Computed values

Q: What does the relaxation of a second structure type (r2SCAN) give for rock salt lithium bromide?
A: The calculated Eg^KS(zinc-blende phase) − Eg^KS(initial phase) is -0.22 eV and the volume change on transformation to the zinc-blende structure is 21.5 %.

Task: estimate the the relaxation of a second structure type (r2SCAN) result for cubic lithium iodide.
Answer: calculated Eg^KS(zinc-blende phase) − Eg^KS(initial phase) 0.06 eV and volume change on transformation to the zinc-blende structure 20.8 %

Q: What does the relaxation of a second structure type (r2SCAN) give for silver(I) iodide in Fm-3m?
A: The calculated Eg^KS(zinc-blende phase) − Eg^KS(initial phase) is 0.63 eV and the volume change on transformation to the zinc-blende structure is 23.6 %.